Calculated properties

r2SCAN+rVV10 gives C7H14N2O4 (P-1) a mean Bader charge (C) of 0.59 e, a mean Bader charge (H) of 0.26 e, a mean Bader charge (O) of -1.28 e and a mean Bader charge (N) of -1.34 e.